Computed values

1. BiSc2SbTe6 in Cm, ultrathin sheet, 1 layer thick: r2SCAN+D3(BJ) E_f -0.75 eV atom⁻¹
2. CdZnMg2S3Se in P4/mmm: DFT-HSE06 E_f -1.01 eV atom⁻¹
3. AlCuIrTi in F-43m: DFT (LDA) (remark: doubtful: it includes the strain energy of another functional's geometry) E_f -0.64 eV atom⁻¹
4. SnHfS4 in C2/c: PET-OMAD-S+D3(BJ) (machine-learned potential) E_f -1.11 eV atom⁻¹
5. Ru2NiCuLa2Ge4 in C222: SevenNet-0 (machine-learned potential) E_f -0.67 eV atom⁻¹
6. Ga3NiRu2Zr3 in P-62m: optPBE-vdW (remark: doubtful: it includes the strain energy of another functional's geometry) E_f -0.61 eV atom⁻¹
7. RbCaCO3F in P-6m2: DFT-PBEsol E_f -2.48 eV atom⁻¹
8. HgTeCl in P-1, ultrathin sheet, 1 layer thick: rVV10 E_f -0.26 eV atom⁻¹
9. In2Ba3AsP3 in Cm: SG4 (remark: doubtful: it includes the strain energy of another functional's geometry) E_f -0.75 eV atom⁻¹
10. MgYAu2 in P4/mmm: DFT-HSE06 (remark: doubtful: it includes the strain energy of another functional's geometry) E_f -0.74 eV atom⁻¹
11. CrMoAsP3 in Cm: PET-OMat-S (machine-learned potential) E_f -0.35 eV atom⁻¹
12. AlIrO4 in P21/c: DFT (LDA) (remark: doubtful: it includes the strain energy of another functional's geometry) E_f -2.12 eV atom⁻¹
13. Ga2CuAgTe3Se in P1: DFT-PBEsol E_f -0.27 eV atom⁻¹
14. Pd3Ti2 in Cmcm: vdW-DF2 (remark: doubtful: it includes the strain energy of another functional's geometry) E_f -0.48 eV atom⁻¹
15. Mo2Ti3HfC4N2 in C2: DFT-r2SCAN E_f -0.99 eV atom⁻¹
16. SnAuSb in P213: DFT-HSE06 (remark: doubtful: it includes the strain energy of another functional's geometry) E_f -0.09 eV atom⁻¹
17. Zr4GaSi in P4/mcc: DFT-PBEsol E_f -0.68 eV atom⁻¹
18. Ag2GeS2Te in Cmc21: DFT-PBEsol E_f -0.15 eV atom⁻¹
19. RbAuSeS2 in C2/c: WC (remark: doubtful: it includes the strain energy of another functional's geometry) E_f -0.44 eV atom⁻¹
20. Ni2CoMo2Si4 in P-3m1: DFT-PBEsol E_f -0.22 eV atom⁻¹
21. Sn2SSe3 in Cm: r2SCAN+D3(BJ) E_f -0.47 eV atom⁻¹
22. Ni3Co2Si10 in I4/mmm: DFT-PBEsol E_f -0.54 eV atom⁻¹
23. Ni3HfGe2 in P63/mmc: GAM (remark: doubtful: it includes the strain energy of another functional's geometry) E_f -0.57 eV atom⁻¹
24. Sn3InNi4Cu8 in I4mm: DFT-PBEsol E_f -0.06 eV atom⁻¹